DFT results

Bi2Si2O7 (C2/m); r²SCAN; highest mode slope 0.9 cm-1/GPa; highest mode Gruneisen parameter 0.09; least Gruneisen parameter of modes from 50 cm-1 -3.2; bulk modulus 96 GPa
monoclinic Mo1 O6 Sr2 W1 (No. 14); r2SCAN+U; rms displacement at 298 K (Sr, a) 0.082 Å; rms displacement at 298 K (Sr, b) 0.086 Å; rms displacement at 298 K (Sr, c) 0.084 Å; rms displacement at 298 K (W, a) 0.052 Å; rms displacement at 298 K (W, b) 0.052 Å; rms displacement at 298 K (W, c) 0.052 Å
hexagonal B1 O9 W1 Y3 (No. 173), for T = 600 K; r²SCAN; lattice thermal conductivity 1.6 W/(m K); isotopically pure lattice thermal conductivity 1.7 W/(m K); lattice thermal conductivity in 100 nm grains 1.5 W/(m K); lattice thermal diffusivity 0.52 mm²/s; isochoric heat capacity 3.14 MJ/(m³ K); heat capacity weighted anharmonic linewidth percent of frequency 5.6
orthorhombic Ge1 O8 Ti3 (No. 21), for T = 300 K; r²SCAN; frequency below which heat is carried in 100 nm grains (50%) 118 cm-1; frequency below which heat is carried in 100 nm grains (90%) 281 cm-1
Ni3Si (Pm-3m); r²SCAN; vibrational free energy (50 K) 43 meV/atom; vibrational free energy (100 K) 42 meV/atom; vibrational free energy (200 K) 30 meV/atom; vibrational free energy (298 K) 9 meV/atom; vibrational free energy (600 K) -98 meV/atom; vibrational free energy (1000 K) -297 meV/atom
orthorhombic Ba1 Ga2 O3 S1 (No. 44); r²SCAN; elastic constant (C44) 35.5 GPa; elastic constant (C55) 39.3 GPa; elastic constant (C66) 25.4 GPa
rhombohedral BaSnF₆ (barium hexafluorostannate) (No. 148), holes; HSE06+SOC (remark: The holes are so heavy that they may hop rather than move in bands, which the calculation assumes); highest power factor over relaxation time (300 K) 17 ×10¹⁰ W/(m K² s); highest power factor over relaxation time (600 K) 19 ×10¹⁰ W/(m K² s); highest power factor over relaxation time (900 K) 19 ×10¹⁰ W/(m K² s)
monoclinic CaH₂P₂O₇ (calcium acid pyrophosphate) (No. 15); r²SCAN; nearest neighbours (H–O) 1.01 Å; nearest neighbours (P–O) 1.48 Å; nearest neighbours (Ca–O) 2.24 Å